Calculated properties

Compound & Space group & Case & Functional & Result \\
\hline
cadmium manganese selenide (CdMnSe2) & Cm, no. 8 & +1.5% uniaxial strain along [001] & LDA & electron effective mass 0.13 electron masses \\
BiSb3SeTe5 & R3m, no. 160 & -1% biaxial strain in the (0001) plane & PBE+D3(BJ) & strain normal to the (0001) plane 1.158 % \\
ordered Hf0.25Ti0.75N & P4/mmm, no. 123 & -1% biaxial strain in the (001) plane & PBE & strain normal to the (001) plane 0.448 % \\
Ti3Co3Ge2Si & P-6, no. 174 & - & r²SCAN & density of states within about 0.2 eV of the Fermi level 0.681 states/eV per atom \\
ordered GaP0.5As0.5 & Pmn2_1, no. 31 & - & GFN1-xTB (tight binding) & volume 23.2 Å³ per atom \\
intermetallic PdZnAl4 & I422, no. 97 & +1.2% biaxial strain in the (100) plane & PET-OMat-S (machine-learned potential) & volume 16.4 Å³ per atom \\
barium yttrium cobalt oxide (BaY2CoO5) & Immm, no. 71 & - & LDA+U & calculated band gap 1.39 eV \\
ordered AlP0.5As0.5 & R3m, no. 160 & +2.4% biaxial strain in the (0001) plane & PBEsol & strain normal to the (0001) plane -1.261 % \\